Simulation summary

At the rev-vdW-DF2 level, SiAsH in P3m1 shows a computed bandgap of 1.82 eV.
According to HSE06+D3(BJ), ordered GeS1.75Te0.25 in Pm, No. 6 (at the lattice parameters of Hf4S7Te) has a computed bandgap of 0.00 eV.
At the LDA+SOC level, SrPdSb in P-6m2, No. 187 (ε_[1-100] = +3%, uniaxial) shows a computed bandgap of 0.00 eV.
In experiments on AlP (zincblende, F-43m) at ambient pressure, the band gap is 2.45 eV (298 K, indirect). According to PBEsol+D3, wurtzite AlP in P63mc, No. 186 (at 2 GPa) has a computed bandgap of 1.81 eV.
At the RS-DDH level, ordered Sc0.5Ga0.5N in P4/nmm, No. 129 (at the lattice parameters of ScInN2) (remark: doubtful: a control may not isolate what it is meant to, or may not be quite as described) shows a computed bandgap of 1.69 eV.
According to hybrid DFT (HSE06), CaInAlTe4 in P4/nbm, No. 125 has a computed bandgap of 1.21 eV.
At the rSCAN level, double perovskite Sr2AlTaO6 (at 8 GPa) shows a computed bandgap of 3.95 eV.
According to hybrid DFT (HSE06), RbAu2SbSe4 in I222, No. 23 (at 1.5 GPa) has a computed bandgap of 1.42 eV.
According to MS0, Ta4Rh in I4/m, No. 87 has a computed bandgap of 0.00 eV.
At the vdW-DF-cx level, MoAgPt in I4mm, No. 107 shows a computed bandgap of 0.00 eV.
At the rVV10 level, LaAuSTe in R-3m shows a computed bandgap of 0.00 eV.
According to r2SCAN-L, Na3Mg2BiO6 in C2/m has a computed bandgap of 2.19 eV.
According to vdW-DF3-opt1, TiRh7 in Fm-3m, No. 225 (biaxially strained by +3% in the (001) plane) has a computed bandgap of 0.00 eV.
At the HSEsol level, MoIr7 in Fm-3m, No. 225 shows a computed bandgap of 0.00 eV.
According to M06-SX, Hf2NiAl3 in R-3m has a computed bandgap of 0.00 eV.
At the PBEsol+D3(BJ) level, Hg2Mg4SeTe5 in P3m1, No. 156 (remark: doubtful: the gap is so narrow that the bands may be crossed or inverted) shows a computed bandgap of 0.05 eV.
According to HISS, ordered CdSnS0.5Se1.5 in Pmm2, No. 25 (at the lattice parameters of Pb2Sn2SSe3) has a computed bandgap of 0.73 eV.
At the DFT (PBEsol) level, ordered Sn0.5Ge0.5O2 in I-4m2, No. 119 (biaxially strained by +1% in the (001) plane) shows a computed bandgap of 1.22 eV.
According to DFT (r2SCAN), BaNiO3 in P63mc, No. 186 (remark: doubtful) has a computed bandgap of 1.66 eV.
According to hybrid DFT (HSE06), Cd3Se2Te in P3m1, No. 156 has a computed bandgap of 0.98 eV.
At the hybrid DFT (HSE06) level, ZrRhAuZn in I-4m2, No. 119 shows a computed bandgap of 0.00 eV.
According to BEEF-vdW, HfZrTiSe6 in P312, No. 149 (at 1 GPa) (remark: doubtful: the gap is so narrow that the bands may be crossed or inverted) has a computed bandgap of 0.06 eV.
According to rev-vdW-DF2, SrSnF6 in P312, No. 149 has a computed bandgap of 5.15 eV.
At the hybrid DFT (HSE06) level, PtPdSi in P4/nmm, No. 129 shows a computed bandgap of 0.00 eV.
At the hybrid DFT (HSE06) level, CaRu2SiP in I4mm, No. 107 shows a computed bandgap of 0.00 eV.
At the hybrid DFT (HSE06) level, Al4InNAs4 in Imm2, No. 44 shows a computed bandgap of 0.95 eV.
At the hybrid DFT (HSE06) level, YMoO3 in Pnma, No. 62 (ε_[001] = -1.2%, uniaxial) (remark: not the ground state) shows a computed bandgap of 1.71 eV.
According to HISS, ZrSnS2Te2 in P3m1, No. 156 has a computed bandgap of 0.00 eV.
According to hybrid DFT (HSE06), CsScGeBr6 in P312, No. 149 has a computed bandgap of 3.91 eV.
At the LMBJ level, LaPbSbO6 in P312, No. 149 (at 15 GPa) shows a computed bandgap of 4.16 eV.
At the DFT (r2SCAN) level, In4GaPSb4 in R3m shows a computed bandgap of 0.00 eV.
According to DFT (PBEsol), AlGaN2 in P4/mmm has a computed bandgap of 1.05 eV.